Calculated properties

[HSE06-D3(BJ)//r²SCAN+rVV10] methyl-functionalized amorphous SiO2 (model of SiOCH) with 2.8 Si-CH3/nm² and 1.4 OH/nm², HfCl4 adsorbed on a full inhibitor layer of acetic acid (bound by AcOH + OH* → C2H3O2* + H2O; 0.7 per nm²), cell footprint 1.45 nm² (remark: not checked against measurements; one patch of a glass that a learned potential made; the slab may have a lower form): molecular adsorption energy (negative if bound) = -1.15 eV
[scalar-relativistic r²SCAN] isolated neutral F–Ca atom pair, minimum-energy electronic state among those found: energy of the next electron configuration found above the lowest (0.7 Å apart) = 0.54 eV, energy of the next electron configuration found above the lowest (0.8 Å apart) = 0.55 eV, energy of the next electron configuration found above the lowest (0.9 Å apart) = 0.68 eV, energy of the next electron configuration found above the lowest (1 Å apart) = 0.88 eV
[DFT-r2SCAN] amorphous In-Zn oxide (In:Zn = 1:1), O atom (bonded to 2 In and 2 Zn; 3.22 Å from the defect) at an O vacancy (charge 0; the missing O was bonded to 1 In and 3 Zn; nearest metals Zn at 1.5 Å, Zn at 1.7 Å, Zn at 1.7 Å, Zn at 2.7 Å and In at 3.0 Å) (remark: such values missed their lab check; a learned potential made the glass; it may ionize in a larger cell; includes a lasting rearrangement of the glass): quadrupole coupling C_Q of ¹⁷O = 2.30 MHz, field-gradient asymmetry η = 0.39
[rev-vdW-DF2] reaction 2 NH2* → NH3* + NH* on N-terminated ε-TaN(10-11): N-H distance in the transition state (breaking bond) = 1.34 Å, H-N distance in the transition state (forming bond) = 1.35 Å, magnitude of the transition state's imaginary frequency (rigid slab) = 1440 cm-1, net Bader charge on the adsorbate in the transition state = -1.07 e, zero-point correction to the forward barrier = -0.14 eV
[DFT-r2SCAN] non-crystalline InGaZnO4 formed by cooling at 3 kelvin per picosecond, Ga atom (bonded to 4 O; to 5 O without the defect; 1.98 Å from the defect) at an O vacancy (charge +2; the missing O was bonded to 1 Ga and 2 Zn; nearest metals Ga at 2.0 Å, Zn at 2.1 Å, Zn at 2.7 Å, Ga at 3.1 Å and Ga at 3.1 Å) (remark: such values missed their lab check; a learned potential made the glass; the structure isn't a minimum in HSE06; includes a lasting rearrangement of the glass): quadrupole coupling C_Q of ⁷¹Ga = 29.1 MHz, field-gradient asymmetry η = 0.18
[DFT-HSE06] 4H-SiC, complex of interstitial hydrogen and a silicon antisite on the carbon site, 4H polytype, charge 0, spin 1/2, on the hexagonal site of C, about Cs symmetry, nucleus: Si with 3 C at 1.87 Å and 1 Si at 2.15 Å, 2.5 Å from the atom with the most spin, mean of 2 alike (remark: this charge is never the stable one; the isotropic part lacks core polarization): isotropic ²⁹Si hyperfine coupling a = -29.6 MHz, axial ²⁹Si hyperfine coupling b (A∥ = a + 2b) = -2.84 MHz
[r²SCAN-D4//ωB97X-D3(BJ)] gas-phase ligand-exchange intermediate (reactants TaF5 + AlH(CH3)2, products TaHF4 + Al(CH3)2F), singlet state, old and new bonds both present (remark: not checked against measurements): enthalpy at 298 K relative to the separated reactants = -140.9 kJ/mol
[DFT-r2SCAN] zinc-blende SiGe, complex of interstitial oxygen and interstitial hydrogen, an ordered alloy, charge -1, Cs symmetry, local vibrational mode: the 6th highest of 8, mostly of atoms other than the defect's H and O: share of the mode's kinetic energy (on a Si 1.60 Å from the defect's H) = 0.73, share of the mode's kinetic energy (on a nearby Ge, the higher in share of 2 such) = 0.09, share of the mode's kinetic energy (on a nearby Ge, the lower in share of 2 such) = 0.09
[CCSD(T)//PBE0-D3(BJ)] gas-phase reaction SiH3(NMe2) + HF → SiH2F(NMe2) + H2 (remark: not checked against measurements; the barrier from the reactants' complex may be much higher): activation enthalpy at 298 K (one step, from separated reactants) = 112.0 kJ/mol
[transition-state theory on optB88-vdW//r²SCAN+rVV10] β-Si3N4(0001) with surface group densities of 6.0 nm⁻² (OH) and 6.0 nm⁻² (NH), reaction O-H* + Hf(NMe2)4 → O-Hf(NMe2)3* + HNMe2 (Hf(NMe2)4 = tetrakis(dimethylamido)hafnium) at a full inhibitor layer of (dimethylamino)trimethylsilane (bound by SiMe3(NMe2) + H* → SiC3H9* + C2H7N; 2.0 per nm²), less one molecule per cell,, 1.50 nm² slab cell, gas phase at 10 Pa (remark: not checked against measurements; from a constrained structure, not a true saddle; the slab has a lower form; with estimated vibrations): Arrhenius activation energy of the reaction from the adsorbed state (250 °C) = 0.09 eV, log10 of the rate constant of the reaction from the adsorbed state in s⁻¹ (250 °C) = 12.2, log10 of the reverse rate constant in s⁻¹ (250 °C) = 5.1, log10 of the reaction probability per collision (250 °C) = 0.0
[B3LYP-D4/C-PCM] second transition state in the aqueous cleavage of the Si-Si bond of Si(SiH3)2(OH)-SiH3 (a cluster model of silicon) by HF, 3 further explicit waters, etchant at 1 mol/L, associative path; at this point: Si-Si breaks and 2 H transfers: Si-Si distance (bond to the leaving group) = 3.730 Å, magnitude of the imaginary frequency = 52 cm-1
[PBEsol + a Boltzmann size-effect model] Cd2Lu (P6/mmm), single-crystalline, (0001) top surface, I ∥ [11-20], specularity parameter p = 0 at all surfaces (remark: not checked against measurements; its bulk resistivity comes from a calculation that missed its lab check; the phonons aren't converged; the lattice has imaginary phonons at 295 K in one or more functionals): thin-film resistivity at 295 K (5 nm thick) = 27.6 μΩ cm, thin-film resistivity at 295 K (10 nm thick) = 22.7 μΩ cm, thin-film resistivity at 295 K (20 nm thick) = 20.1 μΩ cm
[r²SCAN+rVV10] SiCl4 adsorbed on bare W(110), coverage 0.88 per nm², intact (remark: at best metastable, as a reacted form is lower in r2SCAN+rVV10): deformation energy of the surface = 0.07 eV, deformation energy of the adsorbate = 0.02 eV, interaction energy of the deformed adsorbate and surface = -0.82 eV, nonlocal dispersion term of the adsorption energy = -0.56 eV, zero-point energy change on adsorption = 0.01 eV, highest harmonic wavenumber of the adsorbate = 601 cm-1
[ωB97X-D3(BJ)] gaseous Co(MeCp)⁺, quartet, cation of: (methylcyclopentadienyl)cobalt: Hirshfeld charge on the Co atom = 0.66 e, Hirshfeld charge on the methylcyclopentadienyl ligand = 0.34 e, Hirshfeld spin population on the Co atom = 2.51, Hirshfeld spin population on the methylcyclopentadienyl ligand = 0.49
[optB88-vdW//r²SCAN+rVV10] bare (0001) face of ruthenium, tricarbonyl(trimethylenemethane)ruthenium adsorbed on a full inhibitor layer of butylamine (bound by BuNH2 → C4H10N* + ½ H2; 2.5 per nm²), less one molecule per cell,, cell footprint 1.57 nm² (remark: not checked against measurements): molecular adsorption energy (negative if bound) = -3.25 eV
[DFT (LDA)] (Ta, N)-codoped ZrO2 in the antipolar Pbca structure (12.5% cation and 6.25% anion substitution, respectively), stress-free, Zr28Ta4O60N4 SQS supercell, one configuration (remark: not checked against measurements): shortest edge of the pseudocubic cell = 4.967 Å, middle edge of the pseudocubic cell = 5.023 Å, longest edge of the pseudocubic cell = 5.193 Å
[ωB97M-V//r²SCAN+rVV10] (110) facet of CuCl, reaction Cu* + CNCH3(g) → Cu(CNCH3)* at a top Cu atom (originally bonded to 3 Cl), simulation cell with a 1.60 nm² cross-section parallel to the surface (remark: not checked against measurements; the whole slab distorted, so it may not be the real surface): reaction energy of the ligand's uptake = -1.17 eV
[DFT-r2SCAN] H interstitial near the amorphous ZrO2/amorphous SiO2 interface, amorphous ZrO2 layer, 4.6 Å away from interface 1, bonded to 1 oxygen when the charge is +1 and to 3 zirconium when it is -1 (remark: one site in one model; shallow levels aren't counted; its depth differs with its charge): stable charge with the Fermi level at the VBM of amorphous ZrO2 = 1 e, stable charge with the Fermi level at the CBM of amorphous ZrO2 = -1 e
[r²SCAN+rVV10] methyl-terminated OSG (SiCOH) with Me/Si ≈ 0.67 (Si27C18O45H54 cell), one Xe atom, saddle point at a single cell's diffusion bottleneck, whose center is 1.8 Å from the closest atom of the guest-free glass, closest contact d(Xe–H) = 2.89 Å (remark: the glass is a bond-switching model; the top is approximate, as no saddle converged): harmonic wavenumber of the guest with the glass held still (highest mode) = 70 cm-1, harmonic wavenumber of the guest with the glass held still (2nd highest mode) = 60 cm-1
[DD-r²SCAN] CuAu-I ordered GaInAs2, vacant indium site, total magnetic moment 1 μB for q = 0 and 2 μB for q = -1 (remark: such values missed their lab check): effective phonon energy (charge 0, along the 0/-1 configuration coordinate) = 10 meV, relaxation energy (charge -1, from the geometry of charge 0) = 0.31 eV, Huang Rhys factor (charge -1, from the geometry of charge 0) = 26, effective phonon energy (charge -1, along the 0/-1 configuration coordinate) = 12 meV, emission width at 0 K (electron capture at charge 0) = 0.10 eV
[r²SCAN+rVV10] Y/Ga co-doped Hf0.5Zr0.5O2 (3.12/3.12 cat.%, antipolar o-phase, Pbca) with 1.56% of its O sites vacant for charge balance, stress-free, Hf15Zr15YGaO63 SQS supercell, one configuration: volume per cation site = 33.35 Å³
[transition-state theory on HSE06-D3(BJ)//r²SCAN+rVV10] amorphous Al2O3 with 7.2 OH/nm², reaction CF3COOH → O2CCF3* + H*, 1.11 nm² slab cell, gas phase at 10 Pa (remark: r2SCAN+rVV10 missed its lab check on sticking probabilities; one patch of a glass that a learned potential made; other bonds change too; the product can fall back, so it assumes a further step that takes 1 s; the product is barely a minimum; the slab has a lower form; with estimated vibrations): log10 of the net rate per site in s⁻¹, ignoring competing reactions (150 °C) = -1.5, log10 of the net rate per site in s⁻¹, ignoring competing reactions (250 °C) = -3.2, log10 of the net rate per site in s⁻¹, ignoring competing reactions (350 °C) = -5.0, log10 of the net rate per site in s⁻¹, ignoring competing reactions (450 °C) = -6.3
[ωB97X-D3(BJ)] gaseous S(OH)(OiPr), name: hydroxo(isopropoxo)sulfur: shortest S-O distance (center to ligand) = 1.620 Å, longest S-O distance (center to ligand) = 1.644 Å, O-S-O angle = 103 degrees
[DFT-r2SCAN] a-In-Ga-O (cation ratio In:Ga = 2:1), In atom (bonded to 5 O and 1 H; to 6 O without the defect; 2.33 Å from the defect) at an O vacancy holding two H (charge +2; as one H on metal and a hydroxyl; the missing O was bonded to 4 In; nearest metals In at 2.1 Å, In at 2.2 Å, In at 2.3 Å, In at 2.6 Å and In at 3.6 Å) (remark: such values missed their lab check, which had only other elements; a learned potential made the glass): quadrupole coupling C_Q of ¹¹⁵In = 228 MHz, field-gradient asymmetry η = 0.84